Simulation summary

We ran DFT-r2SCAN on CuNiRh8 (No. 123) (remark: doubtful: two programs disagree under PBEsol) and found that its k (589 nm) is 5.852. We ran DFT-r2SCAN on C2CrMo3N2 (No. 187) (remark: doubtful: two programs disagree under PBEsol) and found that its k (589 nm) is 3.699 and its k (193 nm) is 2.315. When GaIn5P3Sb3 (No. 25) is calculated with LAK (remark: doubtful), the k (589 nm) is 0.539. When CrO12W3 (No. 107) (constrained to the W3MoO12 lattice) is calculated with DFT-r2SCAN (remark: doubtful), the k (589 nm) is 1.162. When HfS3Se3SnZr (No. 8) (constrained to the HfZrTiS3Se3 lattice) is calculated with r2SCAN+D3(BJ) (remark: doubtful), the k (589 nm) is 1.123. When Al7N2P5 (No. 119) (constrained to the Ga7N2P5 lattice) is calculated with DFT-r2SCAN (remark: doubtful), the k (589 nm) is 0.093. When Co2Ge2Ti3Zr (No. 6) is calculated with DFT-PBEsol (remark: doubtful: two programs disagree under PBEsol), the k (589 nm) is 3.486. When Mo2Se3Te3Ti (No. 156) (constrained to the Zr2TiSe3Te3 lattice) is calculated with r2SCAN+rVV10 (remark: doubtful), the k (589 nm) is 1.308. We ran DFT-PBEsol on Ca2IrO4 (No. 64) (pressurized to 8 GPa) and found that its k (589 nm) is 0.031, its n at 193 nm is 2.356 and its k (193 nm) is 0.972. When GaSiTa6 (No. 187) is calculated with DFT-PBEsol (remark: doubtful: two programs disagree under PBEsol), the k (589 nm) is 3.156. When Cd4HgO5 (No. 87) is calculated with DFT-PBEsol (remark: doubtful), the k (589 nm) is 0.731. When Se5Ti (No. 63) ((010) biaxial strain, ε = -1.2%) is calculated with mBEEF (remark: doubtful), the k (589 nm) is 2.679. We ran DFT-r2SCAN on B4TaW2 (No. 71) (+3.38% [100]/[010] shear strain) (remark: doubtful: two programs disagree under PBEsol) and found that its k (589 nm) is 4.529 and its k (193 nm) is 2.256. When Pb3CdSe4 (Amm2) (at 1 GPa) is calculated with GW (G₀W₀@HSE06) (remark: doubtful), the k (589 nm) is 0.807. We ran DFT-PBEsol on AlGaV4 (No. 65) (remark: doubtful: two programs disagree under PBEsol) and found that its k (589 nm) is 3.129. We ran DFT-HSE06 on Ga3InPSb3 (No. 38) ((100) biaxial strain, ε = -1.5%) (remark: doubtful) and found that its k (589 nm) is 0.607.